{"formula": "InGaZnO₄ (amorphous, low density, 5.53 g/cm³)", "case": "In atom (bonded to 5 O; 3.87 Å from the defect) at an O vacancy (charge 0; the missing O was bonded to 3 In; nearest metals In at 1.8 Å, In at 2.3 Å, In at 2.3 Å, Ga at 3.6 Å and Zn at 3.6 Å)", "xc": "HSE06 on r2SCAN geometries", "remark": "such values missed their lab check, which had only other elements; a learned potential made the glass", "QCC C_Q for In-115 [MHz]": -184}
{"formula": "β-trisilicon tetranitride", "sg": "P6₃/m", "case": "interstitial oxygen atom", "xc": "hybrid DFT (HSE06)", "remark": "a lower state may be missing; the host's gap may be too narrow; this method missed its lab check", "transition level (0/2-) above Ev [eV]": 2.53, "transition level (0/2-) below Ec [eV]": 3.24}
{"formula": "Si(100)-(2×1), with one OH and one H on each dimer, and every OH on the same side of the row", "case": "recoil ejection of H from the surface, 5.482 eV primary knock-on atom H in the topmost position, 1 H–O bond to the slab, directed along the normal toward vacuum, 1.18 nm² cell, 0 K, one simulation", "xc": "r2SCAN molecular dynamics", "magnetic moment from the spin density inside the H's atomic spheres at a simulation time of 1.75 fs [μ_B]": 0.00, "magnetic moment from the spin density inside the H's atomic spheres at a simulation time of 4.09 fs [μ_B]": 0.17, "magnetic moment from the spin density inside the H's atomic spheres at a simulation time of 8.78 fs [μ_B]": 0.32, "magnetic moment from the spin density inside the H's atomic spheres at a simulation time of 16.12 fs [μ_B]": 0.38, "magnetic moment from the spin density inside the H's atomic spheres at a simulation time of 24.48 fs [μ_B]": 0.38}
{"formula": "amorphous Ga-Zn mixed oxide with a molar Ga-to-Zn ratio of 1:1", "case": "Ga atom (bonded to 5 O; 3.27 Å from the defect) at an O vacancy (charge 0; the missing O was bonded to 3 Ga; nearest metals Ga at 1.5 Å, Ga at 1.7 Å, Ga at 2.7 Å, Zn at 3.1 Å and Zn at 3.2 Å)", "xc": "HSE06 on r2SCAN geometries", "remark": "such values missed their lab check; a learned potential made the glass", "C_Q (e²qQ/h) of ⁷¹Ga [MHz]": -20.2}
{"formula": "SiHN(CH₃)₂(ads) → SiN(CH₃)₂(ads) + H(ads) on Si-terminated C54-phase TiSi₂(111)", "xc": "r2SCAN+rVV10//rev-vdW-DF2", "remark": "not checked against measurements", "energy change of the surface reaction, each species adsorbed on its own [eV]": 0.17}
{"formula": "amorphous In2O3", "case": "In atom (neighbours O at 2.05, 2.14, 2.19, 2.20 and 2.54 Å; H at 1.86 Å; nearest metal In at 3.13 Å; 1.86 Å from the defect) at interstitial H (charge -1; as H on metal; nearest metals In at 1.9 Å, In at 1.9 Å, In at 2.7 Å, In at 2.7 Å and In at 3.4 Å)", "xc": "DFT (r2SCAN)", "remark": "not checked against measurements; a learned potential made the glass; usually not the lowest form at this charge; includes a lasting rearrangement of the glass; without the cell's charged background, about 0.2 eV higher per unit of positive charge; with the core hole its sign may differ", "ΔEB(In 1s, initial state) with respect to the pristine-film In average [eV]": -0.25, "In 1s BE shift (initial state only, same atom, defective minus pristine) [eV]": 0.00}
{"formula": "gallium mononitride", "case": "interstitial platinum atom", "xc": "DD-RSH-CAM", "nearest-neighbour Pt–N distance, charge state +4 [Å]": 2.05, "nearest-neighbour Pt–N distance, charge state +2 [Å]": 1.79, "nearest-neighbour Pt–N distance, charge state +1 [Å]": 1.89, "nearest-neighbour Pt–N distance, charge state 0 [Å]": 1.97}
{"formula": "second intermediate in the aqueous cleavage of the B-O bond of B(OH)F-OSi(OH)3 (a cluster model of borosilicate glass) by water", "case": "3 further explicit waters, in pure water, associative path; at this point: adduct", "xc": "B3LYP-D4/C-PCM", "internuclear distance of the scissile B–O bond to the leaving group [Å]": 1.452}
{"formula": "FSG (SiOF) with 7 at.% F (modeled as Si₃₆F₈O₆₈)", "case": "reaction Si-O + NH3 → Si-NH2 + H-O of one molecule with one Si-O bond, single typical site, bond length 1.62 Å, target Si coordination: 4 O, leaving O coordination: 2 Si, bond angle at O: 142°, molecule alongside but not yet reacted", "xc": "r2SCAN+rVV10", "remark": "the glass is a bond-switching model; other bonds change too", "net atomic charge on the attacked Si (Bader) [e]": 3.28, "Bader charge on the leaving O atom [e]": -1.63, "QTAIM charge of the molecule's N atom [e]": -1.29, "net Bader charge on the transferring H [e]": 0.44}
{"formula": "ligand-exchange equilibrium [Sr(H₂O)₉]²⁺ + NH₂OH ⇌ [Sr(NH₂OH)(H₂O)₇]²⁺ + 2 H₂O in water", "case": "ligand, in any protonation state: hydroxylamine", "xc": "r2SCAN-D4/SMD//B3LYP-D4 with 12 explicit outer waters", "remark": "the same calculation in ωB97M-V/SMD missed its lab check; the method's mean absolute error on like measurements is 1.9 log units", "common logarithm of the equilibrium binding constant at 25 °C": 1.8}
{"formula": "copper", "sg": "Fm3̄m", "case": "uniaxial deformation normal to the (111) planes, Poisson effect suppressed", "xc": "DFT (r2SCAN)", "remark": "past the first instability in r2SCAN", "tensile Cauchy stress σ at a strain of 15.8% [GPa]": 23.2, "tensile Cauchy stress σ at a strain of 16.5% [GPa]": 23.5, "tensile Cauchy stress σ at a strain of 18% [GPa]": 24.0, "tensile Cauchy stress σ at a strain of 21% [GPa]": 24.5, "tensile Cauchy stress σ at a strain of 24% [GPa]": 24.4, "tensile Cauchy stress σ at a strain of 27% [GPa]": 23.8}
{"formula": "Te-substituted HfO₂ (monoclinic, P21/c) with a Te cation fraction of 3.12%", "case": "fully relaxed, single Hf₃₁TeO₆₄ SQS", "xc": "r2SCAN+rVV10", "remark": "not checked against measurements", "shortest pseudocubic lattice parameter [Å]": 5.103, "pseudocubic lattice parameter bpc, with apc ≤ bpc ≤ cpc [Å]": 5.185, "longest pseudocubic axis [Å]": 5.281}
{"formula": "SiOCH model surface of methylated a-SiO₂ (2.8 Si-CH₃/nm², 1.4 OH/nm²)", "case": "trimethoxy(phenyl)silane adsorbed, 1.45 nm² of surface per supercell", "xc": "transition-state theory on r2SCAN+rVV10", "remark": "not checked against measurements; one patch of a glass that a learned potential made; the slab may have a lower form", "kB T² d ln k_des/dT for molecular desorption at 250 °C [eV]": 1.01, "log10 of the frequency factor for molecular desorption in s⁻¹ at 250 °C": 19.7, "log10 k_des (k_des in s⁻¹) for desorption of the intact molecule at 150 °C": 7.6, "log10 k_des (k_des in s⁻¹) for desorption of the intact molecule at 250 °C": 9.9, "log10 k_des (k_des in s⁻¹) for desorption of the intact molecule at 350 °C": 11.5, "log10 k_des (k_des in s⁻¹) for desorption of the intact molecule at 450 °C": 12.6}
{"formula": "atomic H adsorbed on Rh(111) precovered with 2.0 CN per nm²", "case": "1.01 nm² cell", "xc": "rev-vdW-DF2", "Bader charge on the adsorbate (net) [e]": -0.14, "ΔΦ_ads [eV]": 0.01, "ω_max of the adsorbate (harmonic) [cm^-1]": 1100}
{"formula": "gaseous CH2NMe2", "case": "name: dimethylaminomethyl radical", "xc": "r2SCAN-D4//ωB97X-D3(BJ)", "remark": "this method's mean absolute error is over its lab check's limit; the ion is at best metastable", "EA_ad [eV]": -0.41}
{"formula": "InGaZnO4 (R3m) with Al on 4% of the In sites (4.9×10²⁰ cm⁻³)", "case": "crystal with Ga and Zn in separate layers, periodic array of neutral dopants, at the undoped r2SCAN lattice, no spin-orbit coupling", "xc": "DFT (r2SCAN)", "remark": "not checked against measurements", "energy shift of the top of the valence band on doping, with the cores of the host atoms lined up [eV]": 0.001, "unfolded spectral weight of the valence band maximum [%]": 99, "fraction of the valence band edge state on aluminum [%]": 0.0, "shift of the conduction band minimum on doping, referenced to the host atomic cores [eV]": 0.006, "spectral weight retained by the conduction band edge [%]": 100, "Al-projected weight of the conduction-band edge [%]": 0.4}
{"formula": "amorphous phase of TiO₂", "case": "one H2 molecule", "xc": "r2SCAN on r2SCAN+rVV10 geometries", "remark": "not checked against measurements; a learned potential made the glass", "E_sol (most stable site, vs. free gas, < 0 if bound, median of 5 cells) [eV]": 0.24}
{"formula": "surface reaction CH₃CH_ads → CH₃_ads + CH_ads on TaSi₂(101̄2), Si termination", "xc": "r2SCAN+rVV10//rev-vdW-DF2", "remark": "not checked against measurements", "energy change of the surface reaction, each species adsorbed on its own [eV]": -0.64}
{"formula": "gas-phase dissociative ionization e⁻ + Ti(vinyl)Cl3 → TiCl3 + C2H3⁺ + 2 e⁻", "xc": "ωB97M-V//ωB97X-D3(BJ)", "remark": "not checked against measurements; unsure, as CCSD(T) disagrees", "thermodynamic energy threshold E_thr at 0 K [eV]": 10.85}
{"formula": "SiCl3F adsorbed on Ru/Si-terminated CsCl-type RuSi(110)", "xc": "rev-vdW-DF2", "d(F–Si) in the adsorbate [Å]": 1.59, "longest Si-Cl bond length in the adsorbate [Å]": 2.04}
{"formula": "slab model of the orthorhombic Pca21 ZrO₂ (101) surface (free-standing, 8 cation layers)", "case": "polar axis [001], NH occupying surface O sites at a coverage of 1 per 37 Å² on each face", "xc": "one-shot HSE06 on r2SCAN+rVV10 orbitals and geometries", "remark": "this method missed its lab check; it may have no barrier to the lower form; sensitive to the arrangement of H; only metastable; the k-mesh can miss a band edge", "bulk-referenced ionization potential of the positively polarized surface [eV]": 6.18, "ionisation potential from the bulk valence band maximum at the negatively polarised face [eV]": 8.45}
{"formula": "w-Al₀.₆₇Sc₀.₃₃N(0001) capacitor (Pt(111) electrodes, shorted, V = 0)", "case": "8 cation planes thick, ordered alloy with zigzag chains of the rarer cation, fcc Pt strained to fit the film, abrupt single-domain model, with Si in place of all the outermost cations at its top interface, polarized toward the top interface", "xc": "LDA on r2SCAN+rVV10 geometries", "remark": "the same calculation in HSE06 missed its lab check; an electrode reconstructed", "electron injection barrier at the electrode from which the polarization points away [eV]": 1.37, "Schottky barrier for electrons ΦBn (P toward the contact) [eV]": 2.04, "hole barrier height for polarization directed away from the interface [eV]": 1.32, "hole SBH at the interface on the head side of the polarization vector [eV]": 0.66}
{"formula": "AlH(CH₃)₂* → Al(CH₃)₂* + H* on Al-precovered Al/Sc-terminated Al₃Sc(111) (16.4 Al/nm²)", "case": "slab area 1.16 × 10⁻¹⁴ cm² per cell", "xc": "RPBE//rev-vdW-DF2", "remark": "the surface itself rearranges; the layer rearranges into a lower form than its reference; an adsorbed state may be short-lived; the barrier may be too high, as the path starts above the reactants' lowest state; counts from the reactant's rearranged layer", "Ea from the adsorbed reactant [eV]": 0.57, "Ea,rev (from separately adsorbed products) [eV]": 0.24}
{"formula": "hafnium(IV) oxide", "sg": "Pca2₁", "case": "yttrium substituting for hafnium, net magnetization 1 μB (q = 0), 0 μB (q = -1)", "xc": "DFT (r2SCAN)", "remark": "the same atoms are lower as another defect", "configuration-coordinate difference ΔQ between the q = 0 and q = -1 equilibrium geometries [amu^½ Å]": 2.65, "largest single-atom relaxation between charge states 0 and -1 [Å]": 0.13}
{"formula": "H₃O⁺-promoted acid hydrolysis of the Si–N bond at the Si(NH₂)₂-NH unit of the silicon nitride model ring Si(NH₂)₂NH(SiH₂NH) in water", "case": "3 additional explicit water molecules, 1 M etchant, associative mechanism", "xc": "ωB97M-V/SMD//B3LYP-D4", "remark": "this method missed its lab check; probably overstates the barrier, as another protonated group would leave first; ωB97M-V's Si-N barriers are far below those from measured etch rates", "gas-phase ΔEel part of the activation Gibbs energy at 25 °C [kJ/mol]": 35.3, "continuum solvation contribution to ΔG‡ at 25 °C [kJ/mol]": -4.2, "zero-point vibrational energy (ZPVE) contribution to the Gibbs energy of activation at 25 °C [kJ/mol]": -10.7, "thermal enthalpy component of the free energy barrier at 25 °C [kJ/mol]": -3.1, "entropy correction (-TΔS) to the Gibbs activation energy at 25 °C [kJ/mol]": 5.8}
{"formula": "gas-phase electron–NiFCl collision process yielding the NiCl⁺ fragment ion, a neutral F atom and 2 free electrons", "xc": "ωB97M-V//ωB97X-D3(BJ)", "remark": "not checked against measurements", "thermodynamic energy threshold E_thr at 0 K [eV]": 13.83}
{"formula": "MoCl* dissociation to Mo* and Cl* on the Mo(321) surface", "xc": "harmonic transition-state theory on r2SCAN+rVV10//rev-vdW-DF2", "remark": "the same calculation in rev-vdW-DF2 missed its lab check on barriers", "log10 of the forward rate constant in s⁻¹ at 200 °C": 9.7, "log10 of the forward rate constant in s⁻¹ at 300 °C": 10.2, "log10 of the forward rate constant in s⁻¹ at 400 °C": 10.6, "log10 of the site-normalized backward rate constant in s⁻¹ at unit coverages, 300 °C": 9.5}
{"formula": "[PtCl₅(OH)]2- + Cl- + H+ = [PtCl₆]2- + H₂O (aqueous)", "xc": "LC-ωPBE-D3(BJ)/SMD//B3LYP-D4 with no outer waters and a literature proton hydration energy", "remark": "not checked against measurements, and ωB97M-V/SMD's mean absolute error on binding constants is 8.1 log units", "log K at 25 °C": 14.3}
{"formula": "Ga-doped wurtzite Al₀.₆₇Sc₀.₃₃N with Ga on 25% of cation sites", "case": "unstressed single-domain crystal, disorder represented by a single Al₂₀Sc₁₆Ga₁₂N₄₈ quasirandom cell", "xc": "r2SCAN+rVV10", "piezoelectric tensor component e33 at fixed internal coordinates [C m⁻²]": -0.66, "e33^int [C m⁻²]": 2.87, "clamped-ion elastic stiffness C33 [GPa]": 364}
{"formula": "amorphous In-Zn oxide (In:Zn = 2:1)", "case": "Zn atom (bonded to 4 O; 3.98 Å from the defect) at an O vacancy holding one H (charge +1; as H on metal; the missing O was bonded to 3 In; nearest metals In at 2.0 Å, In at 2.1 Å, In at 2.8 Å, In at 3.3 Å and In at 3.7 Å)", "xc": "HSE06 on r2SCAN geometries", "remark": "such values missed their lab check; a learned potential made the glass", "⁶⁷Zn quadrupolar coupling constant C_Q [MHz]": -25.8}
{"formula": "bare Al(111)", "case": "N atom (in C2H6N; bonded to 2 C, and to Al of the surface) of the adsorbed product of the step Hf(NMe2)4 → Hf(NMe2)3* + NMe2*, coverage 0.91 per nm²", "xc": "r2SCAN ΔSCF on r2SCAN+rVV10 geometries", "remark": "its lab check passed, but had no case like this; the product may have lower forms", "N 1s core-level binding energy (CLBE, Fermi-level reference, aligned to one measured peak) [eV]": 397.63}
{"formula": "two-atom system of uncharged V and Ta in free space", "case": "zero of energy at infinitely separated atoms, lowest electronic state obtained", "xc": "scalar-relativistic MP2", "remark": "not checked against measurements; lacks spin-orbit coupling, which matters here; less sure, as one determinant describes the pair poorly", "energy relative to the separated atoms at R = 2 Å [eV]": -0.803}